monoclinic SrBiO3, Fe interstitial (Fe_i) / r2SCAN / volume change on inserting one Fe atom: 36.4 Å3 / M_tot(host cell + one Fe atom) − M_tot(host cell): 4 μB
Ba2Pd9Sb3 (space group C2/c, monoclinic), Fe interstitial (Fe_i) / r2SCAN / volume change on inserting one Fe atom: 19.8 Å3 / M_tot(host cell + one Fe atom) − M_tot(host cell): 3.56 μB
Al3O3N (space group R-3m, rhombohedral), Fe interstitial (Fe_i) / r2SCAN / volume change on inserting one Fe atom: 15.9 Å3 / M_tot(host cell + one Fe atom) − M_tot(host cell): 2 μB
α′-Ga2S3 (space group Cc, monoclinic), Fe interstitial (Fe_i) / r2SCAN / volume change on inserting one Fe atom: 12.5 Å3 / M_tot(host cell + one Fe atom) − M_tot(host cell): 2.14 μB
ordered Cd0.5Zn0.5Te (space group I-42d, tetragonal), Fe interstitial (Fe_i) / r²SCAN+rVV10 / volume change on inserting one Fe atom: 12.0 Å3 / M_tot(host cell + one Fe atom) − M_tot(host cell): 2.12 μB
thortveitite-type Sc2Ge2O7, Fe interstitial (Fe_i) / r2SCAN / volume change on inserting one Fe atom: 8.5 Å3 / M_tot(host cell + one Fe atom) − M_tot(host cell): 4 μB
Fe9Co7 (space group Pm-3m, cubic), Fe self-interstitial (Fe_i) / r2SCAN / volume change on inserting one Fe atom: 20.1 Å3 / M_tot(host cell + one Fe atom) − M_tot(host cell): 0.91 μB
Zn3N2 (space group Ia-3), interstitial Fe / r2SCAN / volume change on inserting one Fe atom: 17.7 Å3 / M_tot(host cell + one Fe atom) − M_tot(host cell): 3.01 μB
GaTi4N3 (space group P63/mmc), interstitial Fe / r2SCAN / volume change on inserting one Fe atom: 9.3 Å3 / M_tot(host cell + one Fe atom) − M_tot(host cell): 2.26 μB
orthorhombic perovskite GdGaO3, Fe interstitial (Fe_i) / r2SCAN / volume change on inserting one Fe atom: 22.6 Å3 / M_tot(host cell + one Fe atom) − M_tot(host cell): 2 μB